SOGGA gives the (101) surface of tetragonal Sr3Au2Sn [P4/mmm, No. 123] (10.8 Å thin film) a near-Fermi-level density of states (DOS, window half-width ≈ 0.2 eV) of 0.538 states/eV per atom.
DFT-HSE06 predicts that the (10-10) surface of hexagonal SnAs [P6_3/mmc, No. 194] (13.7 Å thin film) has a near-Fermi-level density of states (DOS, window half-width ≈ 0.2 eV) of 0.272 states/eV per atom.
DFT-PBEsol predicts that the (100) surface of tetragonal YRhAu2 [I-4m2, No. 119] (12.5 Å thin film) has a near-Fermi-level density of states (DOS, window half-width ≈ 0.2 eV) of 0.435 states/eV per atom.
DFT-PBEsol gives the (100) surface of BaPd2Ga [Pmmn] (8.7 Å film) a near-Fermi-level density of states (DOS, window half-width ≈ 0.2 eV) of 0.417 states/eV per atom.
HISS predicts that a thin (100)-oriented layer of ZrAgAl (thickness t ≈ 11 Å) has a near-Fermi-level density of states (DOS, window half-width ≈ 0.2 eV) of 0.532 states/eV per atom.
WC gives the (010) surface of monoclinic BaPt2InSn [P2_1/m, No. 11] (9.3 Å thin film) a near-Fermi-level density of states (DOS, window half-width ≈ 0.2 eV) of 0.531 states/eV per atom.
HISS predicts that the (010) surface of orthorhombic Mg5Rh6Sn [Cmmm, No. 65] (19.7 Å thin film) (remark: doubtful) has a near-Fermi-level density of states (DOS, window half-width ≈ 0.2 eV) of 0.348 states/eV per atom.
DFT (LDA) gives the (110) surface of monoclinic Zr2VN2 [C2/m, No. 12] (4.1 Å thin film) a near-Fermi-level density of states (DOS, window half-width ≈ 0.2 eV) of 0.673 states/eV per atom.